RPBE ΔSCF on r2SCAN+rVV10 geometries run on O(2×2)/Ru(0001) surface with hcp-site O at 1/4 ML coverage, O atom (bonded to N) of intact adsorbed NO, adsorption density 0.99 nm⁻² finished: core-level O 1s binding energy (from the Fermi level, calibrated to one measured line) = 532.22 eV
HSE06 ΔSCF on r2SCAN+rVV10 geometries run on fluorinated β-Ga2O3(010), with 2.9 terminal F and 8.7 bridging F per nm², surface O atom (bonded to 4 Ga; 2.9 Å below the surface's top heavy atom; one of 4 alike) (remark: its lab check passed, but had no case like this; the surface is metastable, as it has a lower form) finished: core-level O 1s binding energy (from the vacuum level, calibrated to one measured line) = 538.19 eV, core-level O 1s binding-energy shift (relative to the substrate's own line) = 0.28 eV
r2SCAN ΔSCF on r2SCAN+rVV10 geometries run on aminated m-HfO2(001) with 3.8 bridging NH2/nm² and 3.8 bridging OH/nm², O atom (in ClMoO2; bonded to Mo) of the adsorbed product of the step N-H* + MoO2Cl2 → N-MoO2Cl* + HCl, adsorption density 0.95 nm⁻² (remark: its lab check passed, but had no case like this; the surface is metastable, as it has a lower form; the product may have lower forms) finished: core-level O 1s binding energy (from the vacuum level of the adsorbate-free surface, calibrated to one measured line) = 535.17 eV, core-level O 1s binding-energy shift (relative to the substrate's own line) = 0.46 eV, initial-state part of the O 1s shift (relative to the substrate's own line) = 0.88 eV, final-state (screening) part of the O 1s shift (relative to the substrate's own line) = -0.42 eV
r2SCAN ΔSCF on r2SCAN+rVV10 geometries run on a-SiO2 with OH coverage of 4.1 nm⁻², surface O atom (bonded to Si, and to B of the adsorbate; 0.8 Å below the adsorbate-free surface's top heavy atom; one of 2 alike) beside the adsorbed product of the step O-H* + O-BCl2* → (O)2BCl* + HCl (earlier: BCl3 binds at O-H and loses Cl as HCl), adsorption density 0.69 nm⁻² (remark: its lab check passed, but had no case like this; one small patch, and a learned potential made the glass; the surface is metastable, as it has a lower form; the product may have lower forms) finished: core-level O 1s binding energy (from the vacuum level of the adsorbate-free surface, calibrated to one measured line) = 538.44 eV, core-level O 1s binding-energy shift (relative to the substrate's own line) = 0.23 eV, initial-state part of the O 1s shift (relative to the substrate's own line) = -0.03 eV, final-state (screening) part of the O 1s shift (relative to the substrate's own line) = 0.26 eV
PBEsol ΔSCF on r2SCAN+rVV10 geometries run on a-Al2O3 with OH coverage of 7.2 nm⁻², O atom (in CH2O; bonded to C, and to Al of the surface) of reacted HCHO (turned into CH3O2 (with OH from the slab, on Al)), adsorption density 0.90 nm⁻² (remark: one small patch, and a learned potential made the glass; the surface is metastable, as it has a lower form; other products may be lower) finished: core-level O 1s binding energy (from the vacuum level of the adsorbate-free surface, calibrated to one measured line) = 536.38 eV, core-level O 1s binding-energy shift (relative to the substrate's own line) = 0.34 eV
LAK ΔSCF on r2SCAN geometries run on TiN(001)/a-Al2O3/TiN(001) stack with 5.2 extra O atoms per nm², O atom (bonded to 2 Al at 1.73 to 1.75 Å with an angle of 145°; 4.1 Å into the amorphous Al2O3 from the electrode's outer plane) in a stack (remark: atoms' shifts narrowly missed their lab check; one small model of the interface; the stack has a lower, rebuilt form; the oxide's binding energies are probably too high) finished: core-level O 1s binding energy (from the Fermi level, calibrated to one measured line) = 529.68 eV
HSE06 ΔSCF on r2SCAN+rVV10 geometries run on bare Si(100), with buckled dimers (p(2×2)), O atom (bonded to S, and to Si of the surface; one of 2 alike) of intact adsorbed SO2, coverage 0.85 per nm² (remark: its lab check passed, but had no case like this) finished: core-level O 1s binding energy (from the vacuum level of the adsorbate-free surface, calibrated to one measured line) = 536.69 eV
HSE06 ΔSCF on r2SCAN+rVV10 geometries run on hydroxylated anatase TiO2(001), with 4.7 terminal OH per nm², surface O atom (bonded to Ti, and to Si of the adsorbate; accepting an H bond from O; 0.1 Å above the adsorbate-free surface's top heavy atom) beside the adsorbed product of the step O-H* + SiMe3(NMe2) → O-SiMe3* + HNMe2, coverage 0.78 per nm² (remark: its lab check passed, but had no case like this; the real surface's full reconstruction is left out; the product may have lower forms) finished: core-level O 1s binding energy (from the vacuum level of the adsorbate-free surface, calibrated to one measured line) = 536.29 eV, core-level O 1s binding-energy shift (relative to the substrate's own line) = 0.53 eV
RPBE ΔSCF on r2SCAN+rVV10 geometries run on pristine Cu(111), O atom (in CO; bonded to C) of reacted Fe(CO)5 (split into C4FeO4 (on Cu) and CO (on Cu)), adsorption density 1.14 nm⁻² (remark: its lab check passed, but had no case like this; other products may be lower) finished: core-level O 1s binding energy (from the Fermi level, calibrated to one measured line) = 531.37 eV
r2SCAN ΔSCF on r2SCAN+rVV10 geometries run on bare Mo(110), O atom (bonded to C, and to 2 Mo of the surface; one of 2 alike) of intact adsorbed Mo(CO)6, coverage 0.89 per nm² (remark: its lab check passed, but had no case like this; partly dissociated, with a bond stretched by over 18%) finished: core-level O 1s binding energy (from the Fermi level, calibrated to one measured line) = 531.15 eV